Within DD-PBE0 on HSE06 geometries, nitrogen incorporated on the oxygen sublattice complexed with scandium incorporated on the zirconium sublattice in baddeleyite (zirconium dioxide) (charge +1, spin 1/2, on the O site with 3 Zr at a mean 2.09 Å, about C1 symmetry, nucleus: Zr with 7 O at 2.04 to 2.29 Å, 3.11 Å from the atom with the most spin) (remark: the isotropic part is numerically unsure by about 3 MHz; the isotropic part lacks core polarization) is found to have an a_iso(⁹¹Zr) of -18.5 MHz.